DFT results

Formula  Space group  Case  Theory  Remark  Result
LiNbO3-type zinc metagermanate  -  germanium self-interstitial  DD-RSH-CAM  further charges may be stable  (+4/+2) charge transition level above the VBM 3.73 eV; (+4/+2) charge transition level below the CBM 1.22 eV; (+2/+1) charge transition level above the VBM 3.94 eV; (+2/+1) charge transition level below the CBM 1.02 eV; (+1/0) charge transition level above the VBM 4.38 eV; (+1/0) charge transition level below the CBM 0.58 eV
ZnTa2O6 (zinc tantalate)  P4_2/mnm  samarium at the zinc position, in the growth that favours it most  r2SCAN with HSE06 band edges  further charges may be stable  formation energy with the Fermi level at midgap 0.65 eV
Al10B12Ba8O41 (0 1 0) surface  P-1  a half-occupied layer of Ba2O2 termination above a half-occupied layer of Ba2O2 and B  DFT-r2SCAN  -  E_SS − E_V (filled surface states) 0.71 eV; unoccupied surface-state depth (E_c − E_ss) 1.07 eV; tensile surface stress τ averaged over in-plane directions 1.2 N/m
orthorhombic distrontium silicide  -  nickel at the strontium position, site 4c at 0.15 0.25 0.58  DFT-HSE06  further charges may be stable  (+2/−1) charge transition level above the VBM 0.27 eV; (+2/−1) charge transition level below the CBM 0.54 eV
CuGeLa3S7  P6_3  magnesium at the lanthanum position  r2SCAN with HSE06 band edges  further charges may be stable  (0/−1) charge transition level above the VBM 0.63 eV; (0/−1) charge transition level below the CBM 2.08 eV
cubic double perovskite BiF6KRb2 (1 1 0) surface  -  2 F termination above Rb2KBiF2, from the bulk band edges  DFT-HSE06  -  conduction band minimum below the vacuum level 0.48 eV
AsAuO4  C2/c  chromium at the arsenic position  r2SCAN with HSE06 band edges  -  unpaired-electron count n_unp at a net charge of +1 0.00; unpaired-electron count n_unp at a net charge of 0 1; unpaired-electron count n_unp at a net charge of -1 0.00
BaPdSb (barium palladium antimonide)  P-6m2  (0001) surface plane, a half-occupied layer of Ba termination above PdSb  r2SCAN+rVV10  -  surface energy 0.99 J/m^2
CoAlSi (cobalt aluminum silicide)  P2_1/m  (0 1 0) surface plane, CoAlSi termination above CoAlSi  DFT-r2SCAN  -  work function Φ 4.85 eV
Na4AgF5 (sodium silver fluoride)  Immm  sodium self-interstitial  DFT-HSE06  further charges may be stable  (+1/0) charge transition level above the VBM 2.97 eV; (+1/0) charge transition level below the CBM 0.71 eV
PbTiO3 (PTO)  C2/c  niobium at the titanium position, site 4e at 0 0.7 0.25  DFT-HSE06  -  (+1/0) charge transition level above the VBM 3.35 eV; (+1/0) charge transition level below the CBM 0.51 eV; (0/−1) charge transition level above the VBM 3.67 eV; (0/−1) charge transition level below the CBM 0.18 eV
Ca10Al6Ge9 (calcium aluminum germanide)  R-3m  neutral aluminum monovacancy, site 18h at 0.07 0.93 0.64, Al-rich  DFT-r2SCAN  -  E_form 1.07 eV